transition-state theory on HSE06-D3(BJ)//r2SCAN+rVV10 predicts that the etch step (*Ge)(*GeH)2GeH + HCl(g) → (*Ge)(*GeH)GeHCl + *GeH2 (HCl breaking the Ge-Ge chain bond) on Ge(110), with one H on each top Ge atom (1.36 nm² cell) (remark: r2SCAN+rVV10 missed its lab check on barriers) has a log10 of the rate of crossing the barrier in s⁻¹ (from the gas at 1 Torr, per free site, 25 °C) of -27.6, a log10 of the rate of crossing the barrier in s⁻¹ (from the gas at 1 Torr, per free site, 250 °C) of -14.3, a log10 of the rate of crossing the barrier in s⁻¹ (from the gas at 1 Torr, per free site, 600 °C) of -7.0, a log10 of the rate constant of crossing the barrier in s⁻¹ (from the adsorbed state, 25 °C) of -21.3 and a log10 of the rate constant of crossing the barrier in s⁻¹ (from the adsorbed state, 250 °C) of -6.9.
HSE predicts that tetragonal (P42/nmc) ZrO2 with Al on 6.25% of the cation sites, Ga on 6.25% of the cation sites and compensating vacancies on 3.12% of the O sites (stress-free, one quasi-random Zr28Al2Ga2O62 cell) (remark: not checked against measurements; the tetragonal cell is distorted, and is tetragonal only on average) has a mean optical permittivity of 4.52.